Calculated properties

Ba3Ge2 (space group P4/mbm, #127); r²SCAN; formation energy per atom: -0.6 eV atom⁻¹
Tb3Cu4Ge4 (space group Immm, #71); r²SCAN; formation energy per atom: -0.7 eV atom⁻¹
TlH2I4 (space group P1, #1); r²SCAN+rVV10; formation energy per atom: -0.2 eV atom⁻¹
AgMn(SeO4)2 (space group P-1); r²SCAN; formation energy per atom: -0.9 eV atom⁻¹
AuInS2 (space group P21, #4); r²SCAN+rVV10; formation energy per atom: -0.4 eV atom⁻¹
C4H3BF2LiNO4 (space group Pnma, #62); r²SCAN+rVV10; formation energy per atom: -1.3 eV atom⁻¹
PtAlCrO6 (space group P42nm, #102); r²SCAN; formation energy per atom: -1.9 eV atom⁻¹
HgP (space group R-3m, #166); r²SCAN+rVV10; formation energy per atom: 0.0 eV atom⁻¹
MgMnI4 (space group C2/m, #12); r²SCAN+U+rVV10; formation energy per atom: -1.0 eV atom⁻¹
TaMo2Si6 (space group C222); r²SCAN; formation energy per atom: -0.4 eV atom⁻¹
Tl3InO3 (space group P21/m, #11); r²SCAN+rVV10; formation energy per atom: -1.1 eV atom⁻¹
C8H6ClF3N2O4 (space group P-1, #2); r²SCAN+rVV10; formation energy per atom: -0.4 eV atom⁻¹
Cs2AgAl3F12 (space group R-3m, #166); r²SCAN; formation energy per atom: -3.5 eV atom⁻¹
YRu2RhC (space group P4/mmm, #123); r²SCAN; formation energy per atom: -0.3 eV atom⁻¹
NdAgSn (space group P63mc, #186); r²SCAN; formation energy per atom: -0.7 eV atom⁻¹
CaLa3Mg (space group C2/m, #12); r²SCAN; formation energy per atom: 0.0 eV atom⁻¹